Simulation summary

1. clean Ru(0001) surface, C atom (bonded to 3 H and C; C-C 1.51 Å) of intact adsorbed (3-aminopropyl)triethoxysilane, coverage 0.63 per nm²: r2SCAN on r2SCAN+rVV10 geometries (remark: a charge-transfer final state, so the main line may lie higher) final-state partial charge on C from Bader analysis, including the charge of the core hole -1.18 e, number of electrons gained by the adsorbate on core-hole formation from Bader analysis, which overestimates the charge transfer 0.72
2. hydroxylated (0001) surface of α-Al₂O₃ with a bridging OH density of 15.3 nm⁻², C atom (in a molecule with no bond to the surface; bonded to 3 H and C; one of 3 alike) of intact adsorbed (2,4-dimethylpentadienyl)(ethylcyclopentadienyl)ruthenium, coverage 0.73 per nm²: r2SCAN on r2SCAN+rVV10 geometries ground-state q_Bader(C) 0.06 e, final-state partial charge on C from Bader analysis, including the charge of the core hole -1.11 e, number of electrons gained by the adsorbate on core-hole formation from Bader analysis, which overestimates the charge transfer 0.05
3. bare (-111) surface of monoclinic HfO₂, C atom (bonded to 3 H and C; 2.1 Å above the adsorbate-free surface's top heavy atom; one of 2 alike) of intact adsorbed SiH3(NiPr2), coverage 0.76 per nm²: r2SCAN on r2SCAN+rVV10 geometries (remark: at best metastable, as a reacted form is lower) ground-state q_Bader(C) -0.01 e, final-state partial charge on C from Bader analysis, including the charge of the core hole -1.10 e, number of electrons gained by the adsorbate on core-hole formation from Bader analysis, which overestimates the charge transfer 0.11, highest minus lowest initial-state C 1s core-level shift (CLS) among like atoms 0.06 eV
4. 4H-SiC [P63mc], C on Si's site next to F on C's site, 4H polytype, charge -3, on the Si site with 4 C at 1.89 to 1.90 Å, atom: C with 1 F at 1.42 Å and 3 Si at 1.86 to 1.87 Å, 1.4 Å from the defect: r2SCAN C Bader charge q (ground state) -1.50 e, defect-induced change in the Bader charge on carbon 1.23 e
5. hydroxylated anatase TiO₂(001) slab with 4.7 terminally bound OH per nm² of surface, C atom (in C2H4O; bonded to H, O and C, and to O of the surface) of reacted MeCHO (turned into C2H5O2 (with OH from the slab, on Ti)), coverage 0.78 per nm²: r2SCAN on r2SCAN+rVV10 geometries (remark: the real surface's full reconstruction is left out; other products may be lower) ground-state q_Bader(C) 1.04 e, final-state partial charge on C from Bader analysis, including the charge of the core hole -0.07 e, number of electrons gained by the adsorbate on core-hole formation from Bader analysis, which overestimates the charge transfer 0.72
6. bare NiSi(010), in the setting Pnma, whose b is the shortest axis, C atom (bonded to 2 H, N and C; C-N 1.47 Å, C-C 1.52 Å; one of 2 alike) of intact adsorbed SiH2(NEt2)2, coverage 0.44 per nm²: r2SCAN on r2SCAN+rVV10 geometries (remark: the thin slab distorts; the surface is metastable, as it has a lower form; a charge-transfer final state, so the main line may lie higher) final-state partial charge on C from Bader analysis, including the charge of the core hole -0.72 e, number of electrons gained by the adsorbate on core-hole formation from Bader analysis, which overestimates the charge transfer 0.43
7. bare Mo(110), C atom (bonded to 3 H and N; one of 3 alike) of intact adsorbed AlH3(NMe3), coverage 0.89 per nm²: r2SCAN on r2SCAN+rVV10 geometries (remark: at best metastable, as a reacted form is lower; the hole is probably overscreened in this small cell; a charge-transfer final state, so the main line may lie higher) final-state partial charge on C from Bader analysis, including the charge of the core hole -0.84 e, number of electrons gained by the adsorbate on core-hole formation from Bader analysis, which overestimates the charge transfer 0.71
8. Cl:Si₀.₅Ge₀.₅(100)-(2×1) with both atoms of every dimer singly Cl-terminated, C atom (in C5H5Mg; bonded to H, 2 C and Mg; one of 5 alike) of reacted MgCp2 (turned into C10H10ClMg (with Cl from the slab, on Cl and Si)), coverage 0.82 per nm²: r2SCAN on r2SCAN+rVV10 geometries (remark: one random arrangement of the alloy; other products may be lower) ground-state q_Bader(C) -0.28 e, final-state partial charge on C from Bader analysis, including the charge of the core hole -1.29 e, number of electrons gained by the adsorbate on core-hole formation from Bader analysis, which overestimates the charge transfer 0.13, highest minus lowest initial-state C 1s core-level shift (CLS) among like atoms 0.10 eV
9. bare (10-10) face of AlN, C atom (bonded to O and 2 C, and to N of the surface) of intact adsorbed hexafluoroacetylacetone (enol), coverage 1.08 per nm²: r2SCAN on r2SCAN+rVV10 geometries (remark: at best metastable, as a reacted form is lower) ground-state q_Bader(C) 0.94 e, final-state partial charge on C from Bader analysis, including the charge of the core hole -0.17 e, number of electrons gained by the adsorbate on core-hole formation from Bader analysis, which overestimates the charge transfer 0.60
10. adsorbate-free Si(100) with buckled Si-Si dimers in a p(2×2) arrangement, C atom (bonded to 2 H, N and C; C-N 1.46 Å, C-C 1.53 Å; one of 2 alike) of intact adsorbed Zr(NEtMe)4, coverage 0.42 per nm²: r2SCAN on r2SCAN+rVV10 geometries (remark: partly dissociated, with a bond stretched by over 18%) ground-state q_Bader(C) 0.35 e, final-state partial charge on C from Bader analysis, including the charge of the core hole -0.75 e, number of electrons gained by the adsorbate on core-hole formation from Bader analysis, which overestimates the charge transfer 0.25, highest minus lowest initial-state C 1s core-level shift (CLS) among like atoms 0.15 eV
11. α-cristobalite SiO2(101) with 4.9 single silanols per nm², C atom (in C9H17N2O3Ti; bonded to H and 2 C; C-C 1.34 to 1.49 Å) of the adsorbed product of the step O-Ti(C5H5)(NMe2)2* + O3 → O-Ti(NMe2)2(C5H5O3)* (earlier: TiCp(NMe2)3 binds at O-H and loses NMe2 as HNMe2), coverage 0.61 per nm²: r2SCAN on r2SCAN+rVV10 geometries (remark: the product may have lower forms) ground-state q_Bader(C) -0.09 e, final-state partial charge on C from Bader analysis, including the charge of the core hole -1.22 e, number of electrons gained by the adsorbate on core-hole formation from Bader analysis, which overestimates the charge transfer 0.10
12. clean β-Si₃N₄(0001) surface, C atom (in C10H29N5Ta; bonded to 3 H and N; C-N 1.51 Å; one of 2 alike) of reacted Ta(NMe2)5 (split into C8H23N4Ta (on N and Si), H (on N) and C2H6N (on Si)), coverage 0.67 per nm²: r2SCAN on r2SCAN+rVV10 geometries (remark: the surface is metastable, as it has a lower form; other products may be lower) ground-state q_Bader(C) 0.20 e, final-state partial charge on C from Bader analysis, including the charge of the core hole -0.83 e, number of electrons gained by the adsorbate on core-hole formation from Bader analysis, which overestimates the charge transfer 0.17, highest minus lowest initial-state C 1s core-level shift (CLS) among like atoms 0.31 eV